{"formula": "CuTaS3", "sg": "Pnma", "case": "-1.5% uniaxial strain along [001]", "xc": "optB88-vdW", "electron effective mass m* [mₑ]": 0.84}
{"formula": "ZnS", "sg": "R3m", "case": "+1.5% shear strain between [11-20] and [0001]", "xc": "GGA-PBE", "electron effective mass m* [mₑ]": 0.17, "expt.": "unstrained ZnS (phase not stated): electron mass 0.28 m_e (at Γ)"}
{"formula": "Y₂O₃", "sg": "P2₁/m", "case": "+0.75% biaxial strain in the (010) plane", "xc": "r²SCAN", "electron effective mass m* [mₑ]": 0.98}
{"formula": "Bi₂PbHfO₆", "sg": "Pmm2", "xc": "SCAN", "electron effective mass m* [mₑ]": 0.58}
{"formula": "Ti3SiO8", "sg": "P2/m", "case": "-1.2% biaxial strain in the (001) plane", "xc": "LAK", "remark": "doubtful", "electron effective mass m* [mₑ]": 1.06}
{"formula": "Li₂CdSiO₄", "sg": "C2/m", "case": "+2.4% biaxial strain in the (001) plane", "xc": "GGA-PBEsol", "electron effective mass m* [mₑ]": 0.41}
{"formula": "MgGeO3", "sg": "C2/m", "case": "-1.5% biaxial strain in the (001) plane", "xc": "GGA-PBE", "electron effective mass m* [mₑ]": 0.32}
{"formula": "Al₃PAsSb", "sg": "P3m1", "case": "at 2 GPa", "xc": "PBE+D2", "electron effective mass m* [mₑ]": 0.34}
{"formula": "ordered AlTe₀.₅Se₀.₅", "sg": "R3m", "xc": "LDA", "remark": "doubtful", "electron effective mass m* [mₑ]": 0.38}
{"formula": "HgZnSeTe", "sg": "P3m1", "xc": "mBJ", "electron effective mass m* [mₑ]": 0.09}
{"formula": "Hf₂ZrTiO₈", "sg": "Pm", "case": "-1.6% biaxial strain in the (001) plane", "xc": "GGA-PBEsol", "electron effective mass m* [mₑ]": 3.43}
{"formula": "Cd₂HgZnS₄", "sg": "P3m1", "case": "-0.8% biaxial strain in the (0001) plane", "xc": "TPSS", "electron effective mass m* [mₑ]": 0.11}
{"formula": "PbCdSeTe", "sg": "P3m1", "xc": "GGA-PBE", "electron effective mass m* [mₑ]": 0.17}
{"formula": "Sr₂YTaF₁₂", "sg": "C222", "xc": "BLYP", "remark": "doubtful", "electron effective mass m* [mₑ]": 8.62}
{"formula": "CSi₂O₆", "sg": "C222", "xc": "GGA-PBE", "electron effective mass m* [mₑ]": 0.54}
{"formula": "GaAl₃PAs₃", "sg": "Cm", "xc": "WC", "remark": "doubtful", "electron effective mass m* [mₑ]": 0.32}
{"formula": "Mg₂CdZn₃O₆", "sg": "Cm", "xc": "rSCAN", "electron effective mass m* [mₑ]": 0.25}
{"formula": "Ba₃HfTi₂O₉", "sg": "Cmm2", "xc": "GGA-PBE", "electron effective mass m* [mₑ]": 0.64}
{"formula": "Y3SiN4Br", "sg": "P-43m", "xc": "GGA-PBE", "remark": "doubtful", "electron effective mass m* [mₑ]": 1.99}
{"formula": "BaAl₂ZrO₆", "sg": "R32", "xc": "GGA-PBE", "electron effective mass m* [mₑ]": 1.20}
{"formula": "Sc₃InYN₅", "sg": "I4mm", "xc": "mBJ", "electron effective mass m* [mₑ]": 0.38}
{"formula": "ordered Ge₀.₂Si₀.₈", "sg": "R3m", "xc": "mBJ", "electron effective mass m* [mₑ]": 0.29}
{"formula": "MgSiAs₂O₈", "sg": "Amm2", "case": "+2% uniaxial strain along [010], other dimensions held", "xc": "mBJ", "electron effective mass m* [mₑ]": 0.51}
{"formula": "alpha-Si3N4", "sg": "P31c", "case": "+1.6% biaxial strain in the (0001) plane", "xc": "LDA", "electron effective mass m* [mₑ]": 0.72, "expt.": "Si3N4 (amorphous): electron mass 0.5 m_e (film, approximate value)"}
{"formula": "AlScInN₃", "sg": "C2/m", "case": "C2 order with 57% unlike pairs", "xc": "vdW-DF-C09", "electron effective mass m* [mₑ]": 0.25}
{"formula": "Pb₇Bi₄Se₁₃", "sg": "C2/m", "case": "+1% uniaxial strain along [100]", "xc": "r²SCAN+rVV10", "electron effective mass m* [mₑ]": 0.16}
{"formula": "Pb₃CdSe₄", "sg": "C2/m", "case": "+1.5% biaxial strain in the (100) plane", "xc": "GGA-PBE", "electron effective mass m* [mₑ]": 0.20}
{"formula": "InCu₇O₄", "sg": "C2/m", "xc": "revPBE", "electron effective mass m* [mₑ]": 0.22}
{"formula": "HgZn₂S₃", "sg": "P3m1", "case": "+0.5% biaxial strain in the (0001) plane", "xc": "LDA", "electron effective mass m* [mₑ]": 0.10}
{"formula": "HfO₂", "sg": "Pnma", "case": "on the lattice of TiO2", "xc": "GGA-PBE", "electron effective mass m* [mₑ]": 0.56}
{"formula": "Si₃Ge₂Sn", "sg": "P3m1", "xc": "GLLB-SC", "remark": "doubtful", "electron effective mass m* [mₑ]": 0.15}
{"formula": "Al₃P₂As", "sg": "Imm2", "xc": "GGA-PBE", "remark": "doubtful", "electron effective mass m* [mₑ]": 0.33}